Calculated properties

| compound | space group | case | method | remark | result |
|---|---|---|---|---|---|
| tetragonal In2GaFe5 | P4/mmm, #123 | - | GGA-PBEsol | - | electronic DOS in a window of about ±0.4 eV centered on the Fermi energy 0.945 states/eV per atom; spin polarization around the Fermi energy -48.35 %; maximum atom-resolved spin moment 2.688 μB |
| Pb4GeSi7 | P3m1 | at 4 GPa | HSE06 hybrid DFT | doubtful: the cell's symmetry or starting geometry may have kept it from a lower structure | electronic DOS in a window of about ±0.4 eV centered on the Fermi energy 0.327 states/eV per atom |
| L12 YPd3 | Pm-3m | - | DFT-LDA | - | electronic DOS in a window of about ±0.4 eV centered on the Fermi energy 0.614 states/eV per atom |
| pyrochlore Mo2Y2O7 | - | at 5 GPa | GGA-PBEsol | - | electronic DOS in a window of about ±0.4 eV centered on the Fermi energy 0.314 states/eV per atom; spin polarization around the Fermi energy 75.21 %; maximum atom-resolved spin moment 1.677 μB |
| monoclinic TiMo3S7Te | Pm, #6 | - | r²SCAN+D3(BJ) | - | electronic DOS in a window of about ±0.4 eV centered on the Fermi energy 0.329 states/eV per atom |
| cubic BiY2Se | Fd-3m, #227 | - | GGA-PBEsol | - | electronic DOS in a window of about ±0.4 eV centered on the Fermi energy 0.383 states/eV per atom |
| tetragonal PtCr2WC | P4/mmm, #123 | +0.5% biaxial strain in the (001) plane | GGA-PBEsol | - | electronic DOS in a window of about ±0.4 eV centered on the Fermi energy 0.919 states/eV per atom; maximum atom-resolved spin moment 0.754 μB; energy relative to the unstrained structure 1.194 meV per atom; average in-plane stress (σxx + σyy)/2 (tensile > 0) 3.051 GPa |
| rhombohedral BiCrSe2 | R-3m, #166 | on the lattice of CrBiS2 | r2SCAN meta-GGA | - | electronic DOS in a window of about ±0.4 eV centered on the Fermi energy 0.175 states/eV per atom; maximum atom-resolved spin moment 2.859 μB |